Calculated properties

amorphous InGaZnO4 of low density (4.75 g/cm³), In atom (bonded to 5 O at 2.06 to 2.26 Å), defect-free, quenched sample 6 by r²SCAN (remark: such values missed their lab check, which had only other elements; a learned potential made the glass) => quadrupole coupling C_Q of ¹¹⁵In 318 MHz, field-gradient asymmetry η 0.89
a-InGaO (In:Ga = 1:1), In atom (bonded to 5 O at 2.08 to 2.19 Å), quenched sample no. 4, free of defects by LAK on r2SCAN geometries (remark: such values missed their lab check, which had only other elements; a learned potential made the glass) => quadrupole coupling C_Q of ¹¹⁵In 149 MHz
glassy In$_{2}$O$_{3}$, In atom (bonded to 6 O at 2.12 to 2.25 Å), quenched sample no. 1, free of defects by r²SCAN (remark: such values missed their lab check, which had only other elements; a learned potential made the glass; the sign means little, as η is near 1) => quadrupole coupling C_Q of ¹¹⁵In -127 MHz, field-gradient asymmetry η 0.96
amorphous indium gallium zinc oxide with an atomic ratio of In:Ga:Zn = 10:1:1, In atom (bonded to 4 O at 2.05 to 2.15 Å), quenched sample no. 3, free of defects by HSE06 on r2SCAN geometries (remark: such values missed their lab check, which had only other elements; a learned potential made the glass) => quadrupole coupling C_Q of ¹¹⁵In 204 MHz
amorphous indium gallium zinc oxide with an atomic ratio of In:Ga:Zn = 2:2:1, In atom (bonded to 5 O at 2.06 to 2.40 Å), quenched sample no. 3, free of defects by r2SCAN with semicore states (remark: such values missed their lab check, which had only other elements; a learned potential made the glass) => quadrupole coupling C_Q of ¹¹⁵In -330 MHz
a-InGaO (In:Ga = 3:1), In atom (bonded to 5 O; 3.85 Å from the defect) at an O vacancy (charge +2; the missing O was bonded to 2 In and 1 Ga; nearest metals In at 2.1 Å, Ga at 2.4 Å, In at 2.8 Å, In at 3.1 Å and In at 3.5 Å) by r²SCAN (remark: such values missed their lab check, which had only other elements; a learned potential made the glass; includes a lasting rearrangement of the glass) => quadrupole coupling C_Q of ¹¹⁵In 234 MHz, field-gradient asymmetry η 0.31
amorphous indium gallium zinc oxide with an atomic ratio of In:Ga:Zn = 4:1:1, In atom (bonded to 6 O; to 5 O without the defect; 3.50 Å from the defect) at an O vacancy holding one H (charge +1; as H on metal; the missing O was bonded to 4 In; nearest metals In at 2.0 Å, In at 2.1 Å, In at 2.2 Å, In at 2.8 Å and In at 3.7 Å) by HSE06 on r2SCAN geometries (remark: such values missed their lab check, which had only other elements; a learned potential made the glass) => quadrupole coupling C_Q of ¹¹⁵In -221 MHz
amorphous indium gallium zinc oxide with an atomic ratio of In:Ga:Zn = 4:2:3, In atom (bonded to 6 O at 2.15 to 2.27 Å), quenched sample no. 1, free of defects by HSE06 on r2SCAN geometries (remark: such values missed their lab check, which had only other elements; a learned potential made the glass) => quadrupole coupling C_Q of ¹¹⁵In -140 MHz
amorphous In-Ga-Zn oxide (In:Ga:Zn = 3:1:1), In atom (neighbours O at 2.13, 2.16, 2.20, 2.26 and 2.57 Å; H at 1.79 Å; nearest metal Ga at 3.01 Å; 1.79 Å from the defect) at interstitial H (charge -1; as H on metal; nearest metals In at 1.8 Å, Ga at 1.8 Å, In at 3.1 Å, Ga at 3.1 Å and In at 3.4 Å) by LAK on r2SCAN geometries (remark: such values missed their lab check, which had only other elements; a learned potential made the glass; usually not the lowest form at this charge) => quadrupole coupling C_Q of ¹¹⁵In -305 MHz, field-gradient asymmetry η 0.23
amorphous indium gallium zinc oxide with an atomic ratio of In:Ga:Zn = 2:1:1, In atom (bonded to 5 O at 2.03 to 2.38 Å), quenched sample no. 1, free of defects by r²SCAN (remark: such values missed their lab check, which had only other elements; a learned potential made the glass) => quadrupole coupling C_Q of ¹¹⁵In -232 MHz, field-gradient asymmetry η 0.28
a-InZnO (In:Zn = 1:1), In atom (bonded to 6 O; 3.95 Å from the defect) at an O vacancy holding two H (charge +2; as one H on metal and a hydroxyl; the missing O was bonded to 3 In and 1 Zn; nearest metals Zn at 1.9 Å, In at 2.2 Å, In at 2.2 Å, In at 2.7 Å and Zn at 3.3 Å) by HSE06 on r2SCAN geometries (remark: such values missed their lab check, which had only other elements; a learned potential made the glass; the structure isn't a minimum in HSE06) => quadrupole coupling C_Q of ¹¹⁵In -180 MHz
a-InGaO (In:Ga = 2:1), In atom (bonded to 6 O; 2.59 Å from the defect) at interstitial H (charge -1; as a hydroxyl; nearest metals In at 2.5 Å, Ga at 2.5 Å, In at 2.6 Å, In at 2.6 Å and In at 2.9 Å) by LAK on r2SCAN geometries (remark: such values missed their lab check, which had only other elements; a learned potential made the glass; it may ionize in a larger cell; metals trap two of the electrons, and in HSE06 such forms are almost never as stable as charge +1; includes a lasting rearrangement of the glass) => quadrupole coupling C_Q of ¹¹⁵In -115 MHz